Computed values

When an O atom (bonded to 4 Al at 1.75 to 2.22 Å; 3.0 Å from the defect's centre; 2.2 Å into the amorphous Al2O3 from the interface) at an O vacancy (charge +2; 3.0 Å into the amorphous Al2O3 from the interface) in a stack of amorphous Al<sub>2</sub>O<sub>3</sub> capped with amorphous ZrO<sub>2</sub> is calculated with HSE (remark: one small model of the interface; includes a wider rearrangement of the stack), the ground-state O partial charge from intrinsic atomic orbitals is -0.86 e. When an O atom (bonded to 2 Al at 1.76 Å and 1 In at 2.15 Å; 4.3 Å from the defect's centre; 1.3 Å into the amorphous Al2O3 from the interface) at an In dangling bond (backed by two P and one O) (charge 0; spin moment 1 μB; 0.4 Å into the InP from the interface) in a stack of Al2O3 on In-terminated InP(001) is calculated with HSE (remark: one small model of the interface), the ground-state O partial charge from intrinsic atomic orbitals is -0.89 e. We ran HSE on an O atom (bonded to 3 Hf at 1.97 to 2.26 Å; 5.0 Å from the defect's centre; 2.0 Å into the monoclinic HfO2 from the interface) at a regular Si atom (as a self-trapping site) (charge -2; 1.4 Å into the amorphous SiO2 from the interface) in a stack of monoclinic HfO2(001) on amorphous SiO2 (remark: one small model of the interface; atoms move off their sites) and found that its ground-state O partial charge from intrinsic atomic orbitals is -0.78 e. We ran HSE on an O atom (bonded to 1 Si at 1.60 Å and 1 Ga at 1.83 Å with an angle of 126°; 5.1 Å from the defect's centre; 0.9 Å into the amorphous SiO2 from the interface) at an N vacancy (charge -1; 3.4 Å into the GaN from the interface) in a stack of SiO<sub>2</sub> on (1-100)-oriented GaN (remark: one small model of the interface) and found that its ground-state O partial charge from intrinsic atomic orbitals is -0.86 e. We ran HSE on an O atom (bonded to 4 Al at 1.85 to 2.27 Å; 2.4 Å from the defect's centre; 2.2 Å into the amorphous Al2O3 from the interface at the C face (000-1) of 4H-SiC) at an O vacancy (charge +2; 2.1 Å into the amorphous Al2O3 from the interface at the C face (000-1) of 4H-SiC) in a stack of heterostructure of Al<sub>2</sub>O<sub>3</sub> on 4H-SiC with (0001) substrate orientation (remark: one small model of the interface; includes a wider rearrangement of the stack) and found that its ground-state O partial charge from intrinsic atomic orbitals is -0.85 e. When an O atom (bonded to 1 O at 1.29 Å and 1 Ga at 2.13 Å with an angle of 122°; 1.9 Å from the defect's centre; 1.8 Å into the amorphous InGaZn4O7 from the interface) at a Zn vacancy with added H (charge +2; spin moment 1 μB; 2.5 Å into the amorphous InGaZn4O7 from the interface) in a stack of amorphous InGaZn<sub>4</sub>O<sub>7</sub> capped with amorphous HfO<sub>2</sub> is calculated with HSE (remark: one small model of the interface; includes a wider rearrangement of the stack; atoms move off their sites; the passivant doesn't stay bonded at the defect), the ground-state O partial charge from intrinsic atomic orbitals is -0.17 e. When an O atom (bonded to 2 Si at 1.57 to 1.59 Å with an angle of 161°; 2.3 Å from the defect's centre; 0.2 Å into the amorphous HfO2 from the SiO2/HfO2 interface nearest the channel's lower face) at interstitial H (charge -1; 0.3 Å into the amorphous HfO2 from the SiO2/HfO2 interface nearest the channel's lower face) in a stack of HfO2/SiO2 on Si(110) is calculated with HSE (remark: one small model of the interface), the ground-state O partial charge from intrinsic atomic orbitals is -0.92 e. We ran HSE on an O atom (bonded to 3 Hf at 2.06 to 2.18 Å; 2.5 Å from the defect's centre; 0.8 Å into the amorphous HfO2 from the interface) at N on O's site with added H (charge 0; 0.9 Å into the amorphous In3GaZn2O8 from the interface) in a stack of amorphous In<sub>3</sub>GaZn<sub>2</sub>O<sub>8</sub> capped with amorphous HfO<sub>2</sub> (remark: one small model of the interface) and found that its ground-state O partial charge from intrinsic atomic orbitals is -0.78 e. We ran HSE on an O atom (bonded to 3 Ga at 1.86 to 1.87 Å; 2.9 Å from the defect's centre; 3.3 Å into the amorphous InGa3Zn2O8 from the interface) at an O vacancy with added F (charge +1; 1.1 Å into the amorphous InGa3Zn2O8 from the interface) in a stack of amorphous HfO2 on amorphous InGa3Zn2O8 (remark: one small model of the interface; includes a wider rearrangement of the stack) and found that its ground-state O partial charge from intrinsic atomic orbitals is -0.77 e. We ran HSE on an O atom (bonded to 1 Si at 1.63 Å, 1 Hf at 2.09 Å and 1 Zr at 2.33 Å; 3.2 Å from the defect's centre; at the interface) at an O vacancy with added H (charge 0; spin moment 1 μB; 0.7 Å into the orthorhombic Hf0.5Zr0.5O2 from the interface) in a stack of o-Hf<sub>0.5</sub>Zr<sub>0.5</sub>O<sub>2</sub>(100) on a-SiO<sub>2</sub> (remark: one small model of the interface; the alloy is an ordered stand-in) and found that its ground-state O partial charge from intrinsic atomic orbitals is -0.85 e. We ran HSE on an O atom (bonded to 1 H at 1.05 Å and 2 Al at 1.77 to 1.81 Å; bonded to the added H; 0.6 Å into the amorphous Al2O3 from the interface) at an O vacancy with added H (charge +3; 0.6 Å into the amorphous Al2O3 from the interface) in a stack of amorphous SiO<sub>2</sub> capped with amorphous Al<sub>2</sub>O<sub>3</sub> (remark: one small model of the interface; includes a wider rearrangement of the stack; atoms move off their sites; the passivant doesn't stay bonded at the defect) and found that its ground-state O partial charge from intrinsic atomic orbitals is -0.82 e. We ran HSE on an O atom (bonded to 2 Si at 1.60 Å with an angle of 122°; 4.0 Å from the defect's centre; 2.6 Å into the amorphous SiO2 from the interface) at a Si dangling bond (backed by three Si, a centre of the Pb family) with N in place of the Si (charge 0; 1.2 Å into the Si0.75Ge0.25 from the interface) in a stack of SiO<sub>2</sub>/Si<sub>0.75</sub>Ge<sub>0.25</sub>(110) strained to Si (remark: one small model of the interface) and found that its ground-state O partial charge from intrinsic atomic orbitals is -0.92 e.